amorphous InGaZnO_x (In/Ga/Zn molar ratio 1/1/2), O atom (of a hydroxyl; neighbours Zn at 1.97 Å (which has 6 O), Ga at 2.17 Å (5 O), In at 2.22 Å (5 O); H at 1.000 Å; 1.0 Å from the defect) at interstitial H (charge -1; as a hydroxyl; nearest metals Zn at 2.5 Å, Zn at 2.5 Å, Zn at 2.6 Å, Ga at 2.7 Å and In at 2.8 Å) by r2SCAN ΔSCF (remark: a learned potential made the glass; metals trap two of the electrons, and in HSE06 such forms are almost never as stable as charge +1; includes a lasting rearrangement of the glass; without the cell's charged background, about 0.2 eV higher per unit of positive charge) => O 1s chemical shift in binding energy, referenced to the average of all O sites in the defect-free film 0.34 eV
gas-phase reaction Al(CH3CH(CH2)CH3)2(MeCp) → Al(CH3CH(CH2)CH3)2 + MeCp by ωB97M-V//PBE0-D3(BJ) (remark: not checked against measurements) => ΔH_298K of reaction 347.0 kJ mol⁻¹
N2 adsorbed on bare cubic TaN(100), distorted, coverage 0.65 per nm², intact by vdW-DF2 (remark: the thin slab distorts; the surface is metastable, as it has a lower form) => shortest adsorbate–surface N–Ta distance 2.06 angstrom
a-InGaZnO4 obtained at a quenching rate of 270 K ps⁻¹, O atom (bonded to 3 Ga; 3.17 Å from the defect) at an O vacancy (charge +2; the missing O was bonded to 2 In and 1 Ga; nearest metals Ga at 1.9 Å, In at 2.4 Å, In at 2.6 Å, Ga at 3.5 Å and Ga at 3.5 Å) by r2SCAN (remark: such values missed their lab check; a learned potential made the glass) => ¹⁷O quadrupolar coupling constant C_Q 6.95 MHz, asymmetry parameter of the nuclear quadrupole interaction 0.35
polar orthorhombic (Pca21) ZrO2 with Ca on 3.12% of the cation sites and compensating vacancies on 1.56% of the O sites, (001) film at +3% biaxial strain, one quasi-random Zr31CaO63 cell, single domain, axis 1 the long one and 3 along the polarization as counted from fluorite by r2SCAN+rVV10 (remark: not checked against measurements) => elastic constant C11 161 GPa, elastic constant C22 324 GPa, elastic constant C33 320 GPa, elastic constant C23 96 GPa, elastic constant C13 48 GPa, elastic constant C12 27 GPa
gas-phase reaction TaCl5 + SiH4 → TaHCl4 + SiH3Cl by ωB97M(2)//PBE0-D3(BJ) (remark: not checked against measurements) => Δ‡H (one step, 298 K, from separated reactants) 73.9 kJ mol⁻¹
non-crystalline Ga-Zn oxide of metal composition Ga:Zn = 5:1, Ga atom (neighbours O at 1.75, 1.78 and 1.82 Å; nearest metal Ga at 3.01 Å; 2.43 Å from the defect) at an O vacancy (charge +2; the missing O was bonded to 2 Ga and 2 Zn; nearest metals Ga at 2.2 Å, Ga at 2.4 Å, Zn at 2.5 Å, Zn at 2.7 Å and Ga at 3.0 Å) by LAK on r2SCAN geometries (remark: such values missed their lab check; a learned potential made the glass; includes a lasting rearrangement of the glass) => NQCC C_Q for Ga-71 59.4 MHz, asymmetry parameter of the nuclear quadrupole interaction 0.49
[Fe(CH3N5)(OH)2(H2O)3]+ (solvent: water), distorted octahedral, sextet, ligand bound by 1 ring N, protonated at ring N; ligand, in any protonation state: 5-aminotetrazolate by B3LYP-D4/C-PCM with no outer waters => O–H bond length of the H with the most positive partial charge 0.972 angstrom, zero-point energy (ZPE) 431.6 kJ mol⁻¹, coordination number of iron 6
amorphous SiO2 with 4.1 OH per 100 Å² of surface, MoCl5 adsorbed on a full inhibitor layer of butyltrihydroxysilane (bound by Si(nBu)(OH)3 + H* → SiC4H11O2* + H2O; 2.8 per nm²), less one molecule per cell,, 1.45 nm² supercell, gas pressure 10 Pa by transition-state theory on rev-vdW-DF2//r2SCAN+rVV10 (remark: not checked against measurements; one patch of a glass that a learned potential made; the slab has a lower form; with estimated vibrations) => log10(equilibrium coverage) of the molecularly adsorbed species at 400 °C, as a fraction of sites and with reactions neglected -5.7
a shorted capacitor of tetragonal (P4mm) PbTiO3 (001) between Pt(001) electrodes, 21 cation planes thick, ending in TiO2, fcc Pt strained to fit the film, abrupt single-domain model by RPBE on r2SCAN+rVV10 geometries (remark: the same calculation in r2SCAN+rVV10 missed its lab check; a band edge may be pinned at the Fermi level; includes any change in the interface's bonding) => n-type SBH difference between polarization states (away from minus toward the electrode) 0.46 eV
Si(NH2)(g) dissociating to Si(g) and NH2(g) by ωB97M-V//ωB97X-D3(BJ) (remark: not checked against measurements) => bond cleavage energy at 0 K 4.43 eV
amorphous InGaZnO_x (In/Ga/Zn molar ratio 1/1/4), O atom (bonded to 2 Ga and 1 Zn; 3.87 Å from the defect) at an O vacancy (charge +2; the missing O was bonded to 1 In, 1 Ga and 2 Zn; nearest metals Zn at 1.7 Å, Zn at 2.1 Å, Ga at 2.3 Å, In at 2.7 Å and Zn at 3.1 Å) by LAK on r2SCAN geometries (remark: such values missed their lab check; a learned potential made the glass) => ¹⁷O quadrupolar coupling constant C_Q 5.27 MHz
the reaction SiBr2N(CH3)2* → N(CH3)2* + SiBr2* on Si-terminated tetragonal MoSi2(112) by r2SCAN+rVV10//rev-vdW-DF2 (remark: the same calculation in rev-vdW-DF2 missed its lab check) => activation energy from the adsorbed reactant 0.35 eV
C54 TiSi2 (space group No. 70), Ti-vacancy-assisted migration of Ti-site Ga, path: the lowest for long-range travel along one line by r2SCAN (remark: not checked against measurements) => ΔP_min, lowest principal value of the transition-state elastic dipole tensor less the orientational average of the ground-state one (P > 0 for expansion) 1.7 eV, intermediate principal component of the activation elastic dipole, saddle point minus orientation-averaged ground state (positive if it expands the crystal) 13.1 eV, largest principal value of the saddle-point elastic dipole tensor relative to the orientationally averaged ground-state dipole tensor (positive for lattice expansion) 20.2 eV
AlMe2Cl adsorbed on a free monolayer of MoS2, with one top S in 16 missing, molecular adsorption, coverage 0.72 nm⁻² by r2SCAN+rVV10 (remark: not checked against measurements) => binding energy relative to ½ (Me2AlCl)2 in the gas phase (negative = more stable than the free molecule) 0.01 eV
4H-SiC (space group P63mc), Ba on Si's site, 4H polytype, quasi-cubic (k) Si site, charge -2, no free-carrier scattering, averaged over directions by PBEsol (partly with r2SCAN force constants) + T-matrix and Boltzmann transport (remark: the same calculation in r2SCAN missed its lab check on dopants that give free carriers; the defect's scattering is probably a little low; from a small supercell, whose images affect the defect strongly) => threshold defect concentration (10% decrease in lattice thermal conductivity κ_lat, 300 K) 1.5e+18 cm^-3, threshold defect concentration (50% decrease in lattice thermal conductivity κ_lat, 300 K) 2.6e+19 cm^-3
initially bare rutile TiO2(110), after adsorbing 3.5 HBr per nm², removal of one surface atom as TiBr4(g), 1.15 nm² cell by HSE06//r2SCAN+rVV10 (remark: not checked against measurements; an upper bound; sensitive to the slab's thickness) => ΔE_rem (minimum over sites found, any ligands supplied by the surface) 3.37 eV
t-Hf0.5Zr0.5O2 (112) slab in vacuum (P42/nmc, 3 cation layers), (a, b, c) = (3.6, 3.6, 5.2) Å for indexing, Hf/Zr/Hf/Zr plane sequence, bare slab, symmetry-restricted by one-shot HSE06 on r2SCAN+rVV10 orbitals and geometries (remark: not checked against measurements; keeps its phase only while its symmetry is held; the k-mesh can miss a band edge) => E_vac − E_VBM averaged over both surfaces 6.71 eV, depth of the conduction band minimum below the vacuum level, averaged over both faces 1.69 eV, calculated band-gap energy (counting any surface states) 5.02 eV
2H-WS2 (P63/mmc) substitutionally doped with nitrogen to 5.7×10²⁰ cm⁻³ (1.56% of the sulfur sites), bulk layered host at its undoped r2SCAN+rVV10 lattice constants, regularly spaced neutral dopants, without spin-orbit effects by r2SCAN on r2SCAN+rVV10 geometries (remark: not checked against measurements) => energy of the lowest split conduction-band-edge level in the doped crystal relative to the undoped edge 0.033 eV, unfolded spectral weight of the lowest component of the split conduction band minimum 74 %, shift of the second-lowest split CBM level upon doping 0.102 eV, spectral weight of the second-lowest level formed by splitting of the conduction band edge Ec 20 %
a free-standing (001) film of 6 cation layers cut from antipolar orthorhombic (Pbca) HfO2, indexed on a 10.0 × 5.2 × 5.0 Å cell, in-plane lattice relaxed, with areas as cut, bare by r2SCAN+rVV10 (remark: not checked against measurements) => mean bond length of surface oxygen with 2 cation neighbours 1.97 angstrom, average Bader charge of 2-fold coordinated surface O -1.22 e, mean bond length of surface oxygen with 3 cation neighbours 2.11 angstrom, average Bader charge of 3-fold coordinated surface O -1.30 e, mean bond length of surface oxygen with 4 cation neighbours 2.18 angstrom, average Bader charge of 4-fold coordinated surface O -1.33 e
aluminum antimonide (AlSb), Mg interstitial defect by DD-RSH-CAM (remark: a lower state may be missing; the guest may have taken a host atom's site; spin-orbit coupling matters here, and is left out; this method missed its lab check) => (2+/0) transition level above the valence band 0.91 eV, (2+/0) transition level below the conduction band 0.88 eV
amorphous In-Ga-Zn oxide (In:Ga:Zn = 5:1:6), In atom (with a share of the trapped electrons; neighbours O at 2.07, 2.11 and 2.14 Å; H at 2.40 Å; nearest metal In at 2.79 Å; 2.09 Å from the defect) at an O vacancy holding one H (charge -1; as H on metal; the missing O was bonded to 2 In and 2 Zn; nearest metals Zn at 2.0 Å, Zn at 2.1 Å, In at 2.1 Å, In at 2.3 Å and In at 3.7 Å) by HSE06 on r2SCAN geometries (remark: such values missed their lab check, which had only other elements; a learned potential made the glass; metals trap two of the electrons, and in HSE06 such forms are almost never as stable as charge +1; includes a lasting rearrangement of the glass) => indium-115 quadrupolar coupling C_Q -291 MHz, asymmetry parameter of the nuclear quadrupole interaction 0.20
Si (001) (2×1 phase, H-capped elsewhere), band of the symmetric B-H stretch of BH2 bonded to Ge and Si (one mode per cell) at the reacting site after the step BH3(g) → BH2* + H* (at the two atoms of one dimer (bare Si and bare Ge)), cell area 2.4 nm² by PBEsol (remark: not checked against measurements; the product may have lower forms; rough, from few k-points) => IR intensity per cell summed over both in-plane directions 3.4 km/mol
amorphous InGaZnO_x (In/Ga/Zn molar ratio 2/1/2), O atom (bonded to 2 In and 1 Zn; to 2 In and 2 Zn without the defect; 2.90 Å from the defect) at interstitial H (charge -1; as H on metal; nearest metals Zn at 1.5 Å, Zn at 1.9 Å, Zn at 2.3 Å, In at 2.7 Å and Zn at 3.3 Å) by HSE06 on r2SCAN geometries (remark: such values missed their lab check; a learned potential made the glass; usually not the lowest form at this charge; includes a lasting rearrangement of the glass) => ¹⁷O quadrupolar coupling constant C_Q 3.62 MHz
(Y + F)-doped rutile TiO2 (8-f.u. cell, 1 Ti replaced with Y, 1 O replaced with F), most stable configuration found, cell and ions fully relaxed, Cm symmetry by r2SCAN+rVV10 (remark: not checked against measurements) => effective CN of Y atoms 6, maximum displacement of yttrium atoms from their ideal sites 0.04 angstrom, maximum displacement of oxygen atoms from their ideal sites 0.27 angstrom, maximum displacement of fluorine atoms from their ideal sites 0.06 angstrom
reaction Ru(EtCp)* + H* → Ru* + EtCpH* on Ru(0001), EtCpH: 1-ethylcyclopentadiene by r2SCAN+rVV10//rev-vdW-DF2 (remark: this method puts whole depositions too far uphill) => reaction energy with each species adsorbed separately 0.76 eV
interstitial H in amorphous In-Ga-Zn-O with an In:Ga:Zn atomic ratio of 1:2:1, sample #4 (171 atoms), Fermi level at the CBM, relative to ½H2 by r2SCAN (remark: a learned potential made the glass; the activation energy is too high, to judge by measurements) => sum of the lowest formation energy and the long-range migration barrier, charge +1 0.20 eV
H_ad on CoSi2(110) (mixed Co/Si termination), H coverage 1.2 atoms/nm², lowest-energy site by rev-vdW-DF2 (remark: this method missed its lab check on pure metals) => E_ads(H) vs. ½ H2(g) (exothermic if < 0) -0.25 eV
hydroxylated monoclinic ZrO2(-111), with 4.5 bridging OH per nm², carrying the product of O-H* + Ru(EtCp)2 → O-Ru(EtCp)* + EtCpH, reaction Ru(EtCp)* + H2 → RuH* + EtCpH, 1.33 nm² supercell by optB88-vdW//r2SCAN+rVV10 (remark: not checked against measurements; the precursor's own reaction is doubtful) => reaction energy to the adsorbed products, relative to the separated reactants -0.11 eV, reaction energy from the separated reactants to the separated products 2.65 eV, energy cost of desorbing the volatile by-product 2.76 eV
H + Sc system (two neutral atoms in free space), lowest state found, V(r)/(Z_1Z_2e²/4πε_0r) by scalar-relativistic r2SCAN (remark: not checked against measurements) => screening function at an interatomic distance of 0.6 Å 0.0791, screening function at an interatomic distance of 0.7 Å 0.0551, screening function at an interatomic distance of 0.8 Å 0.0386, screening function at an interatomic distance of 0.9 Å 0.0265, screening function at an interatomic distance of 1 Å 0.0170, screening function at an interatomic distance of 1.1 Å 0.00928
gas-phase reaction CrO2(OiPr)2 → CrO2H(OiPr) + Me2CO by CCSD(T)//PBE0-D3(BJ) (remark: not checked against measurements) => single-step enthalpy barrier at 298 K 178.5 kJ mol⁻¹
single tungsten adatom on tungsten (110) with gallium on a quarter of the top-layer lattice sites by PBEsol (remark: the same calculation in r2SCAN+rVV10 missed its lab check on metal adatoms; the added element's arrangement is assumed) => adsorption energy referenced to the isolated gas-phase atom (negative if bound) -7.184 eV